Calculations on Cd substituting for Ge in Fe13Ge3 (space group Pm-3m) (1 in 6) with PET-OMat-S (machine-learned potential) yield a substitutional energy of 1.89 eV.
With hybrid DFT (HSE06), we obtain for Ag substituting for Mg (Ag_Mg) (next to 3 In, 3 Ir, 4 Mg and 1 Ni) in Mg4IrNiIn2 (space group P-6m2, #187) (1 out of 16) a DOS within ~0.4 eV of E_F of 0.373 states/eV per atom.
Calculations on MgSc2In (space group Pmmm, #47) with HSEsol yield a DOS within ~0.4 eV of E_F of 0.563 states/eV per atom.
Calculations on a neutral In vacancy (site 1 of 3) in InAlPSb (space group Pmm2) (24-atom cell, from the pure elements) with vdW-DF-C09 yield an E_form of 1.07 eV.
Calculations on Ti6CO2 (space group P-31m) with DFT (PBEsol) yield a DOS within ~0.4 eV of E_F of 0.822 states/eV per atom.
With MACE-MPA-0 (machine-learned potential), we obtain for MgRuO3 (space group P6322) a B_0 of 127 GPa.
Calculations on BaSrCa4O6 (space group C2/m, #12) with hybrid DFT (HSE06) yield a theoretical band gap of 4.44 eV.
Calculations on Ca3Y (space group P4/nmm, #129) with SevenNet-l3i5 (machine-learned potential) yield an average volume per atom of 39.6 Å³ per atom.
Calculations on Au substituting for Co (Au_Co) in LaCoNi (space group P-6m2, #187) (1 out of 8) with HSE12s yield a DOS within ~0.4 eV of E_F of 0.470 states/eV per atom.
Calculations on In substituting for Ge (In_Ge) in GeS2 (space group I-42d, #122) (1 out of 16) with DFT (r2SCAN) yield a substitutional energy of 0.81 eV.
With HSE06+D3(BJ), we obtain for a neutral S vacancy (V_S) (site 2 of 5) in Ta2W3S5Se5 (space group Cm, #8) (30 atoms per supercell) a DOS within ~0.4 eV of E_F of 0.187 states/eV per atom.
With HISS, we obtain for the (11-20) surface of K2Na2HgAs2 (space group R-3m) (8.0 Å film) a theoretical minimum vertical band gap of 1.078 eV.
Calculations on Si substituting for W (Si_W) in WAl12 (space group Im-3, #204) (1 out of 4) with DFT (PBEsol) yield a DOS within ~0.4 eV of E_F of 0.332 states/eV per atom.
With HISS, we obtain for a (010)-oriented CuFe2S3 surface (space group Pnma, #62) (t_film = 9.6 Å) (remark: doubtful: it includes the strain energy of another functional's geometry) a surface energy per unit area of 0.04 J/m².
Calculations on the (100) surface of SrRuGe3 (space group I4mm) (6.6 Å film) with hybrid DFT (HSE06) yield a DOS within ~0.2 eV of E_F of 0.418 states/eV per atom.
Calculations on RbCa2Cl5 (space group Immm, #71) with DFT (PBEsol) yield an average electron effective mass of 0.90 m₀.
Calculations on a nanosheet of TiSn2S6 (space group R-3, #148) (1-layer slab) with HSE06+D3 yield a cleavage energy of 0.22 J/m².
With r2SCAN+D3(BJ)-ATM, we obtain for a neutral B vacancy (V_B) in Nb4InGaB2 (space group P-6m2, #187) (32-atom supercell, referenced to the pure elements) an E_form of 3.31 eV.
With WC, we obtain for a (110)-oriented rock-salt GaN surface (space group Fm-3m, #225) (t_film = 4.5 Å) a theoretical band gap of 0.00 eV. In experiments on bulk GaN (P63mc), the band gap is 3.4 eV (bulk).
Calculations on the (110) surface of PtIn5 (space group I4/mcm) (10.5 Å film) with PET-OMat-S (machine-learned potential) yield a surface energy per unit area of 0.41 J/m².
Calculations on a (100)-oriented Cs2CuAuCl6 surface (space group I4/mmm, #139) (t_film = 14.2 Å) with DFT (r2SCAN) yield a VBM depth below vacuum of 6.01 eV.
Calculations on Zr2CrWTa4C8 (space group P-1, #2) with DFT (r2SCAN) yield a theoretical band gap of 0.00 eV.
Calculations on a neutral Se vacancy (V_Se) (site 2 of 2) in ordered ZnS0.625Se0.375 (space group Pmm2, #25) (32-atom supercell, referenced to the pure elements) with DFT (PBEsol) yield an E_form of 3.31 eV.
Calculations on NaAg2PS4 (space group I-42m, #121) with DFT (PBEsol) yield an average volume per atom of 21.7 Å³ per atom.
Calculations on a (10-10)-oriented Y3IrNi2Al3 surface (space group P-62m, #189) (t_film = 12.1 Å) with DFT (r2SCAN) yield an average nearest-neighbour interatomic distance of 2.655 Å, a distance between the top and bottom atomic planes of the slab of 10.93 Å and a shortest interatomic distance d_min of 2.522 Å.
With MACE-MPA-0 (machine-learned potential), we obtain for N substituting for O (N_O) in Hf2Zr2C3O (space group R-3m, #166) (1 out of 4) a substitutional energy of 1.93 eV.
Calculations on Pt substituting for Si (Pt_Si) in SiS2 (space group P21/c, #14) (1 out of 12) with DFT (LDA) yield a theoretical maximum gap around the Fermi energy of 1.310 eV and a theoretical energy separation between the highest filled and lowest empty states of 0.728 eV.
Calculations on Ga substituting for Mg (Ga_Mg) in Mg2ZrO4 (space group I41/amd, #141) (1 out of 8) with hybrid DFT (HSE06) yield a substitutional energy of 4.80 eV.
With DFT (r2SCAN), we obtain for the (100) surface of TaCo4Al3 (space group I4/mmm) (6.1 Å film) a DOS within ~0.2 eV of E_F of 0.413 states/eV per atom, a spin polarisation in the vicinity of the Fermi level of -25.20 % and a largest single-site spin moment (m_max) of 1.108 μ_B.
With DFT (LDA), we obtain for Rh3Ni5 (space group Cmmm) (remark: doubtful) a magnetic moment of 0.11 μB per atom.
Calculations on Co substituting for Mn (Co_Mn) (next to 12 Mn) in Mn7Fe (space group Fm-3m, #225) (1 out of 28) with DFT (PBEsol) yield a unit cell dimension a of 6.910 Å, an average distance from the impurity site to the 12 nearest atoms of 2.436 Å and an atomic volume change ΔΩ/Ω_0 of -0.365 %.
Calculations on a (100)-oriented BeZnSn2As4 surface (space group I-42m, #121) (t_film = 14.4 Å) with vdW-DF2 (remark: doubtful: it includes the strain energy of another functional's geometry) yield a surface energy per unit area of 0.67 J/m².